* substitutional F on the O site in the TiN(001)/m-HfO2(010)/TiN(001) metal–insulator–metal stack, 7.3 angstrom from the electrode's outer atomic plane at interface no. 1, inside monoclinic HfO2, bonding partners 3 Hf, 9.4×10¹³ per square centimetre: LAK (remark: one site in one model; not checked against measurements) E_f at the electrode's E_F (F2 and O2 molecule references) 0.58 eV